Calculated properties

Cs2PoBr6 (Fm-3m) was studied in TASK, where its calculated smallest direct gap equals 3.729 eV.

cubic CoRh3 (Pm-3m, no. 221) (-1.5% uniaxial strain parallel to [110]) was studied in PBEsol, where its density of states within about 0.2 eV of the Fermi level equals 1.537 states/eV per atom, its mean Fermi velocity equals 3.344 10⁵ m/s, its spin polarisation near the Fermi level equals 4.69 %, its largest spin moment on one atom equals 1.739 μB, its magnetocrystalline anisotropy (positive for an easy axis) equals 0.007 meV/atom and its magnetocrystalline anisotropy per volume (positive for an easy axis) equals 0.084 MJ/m³.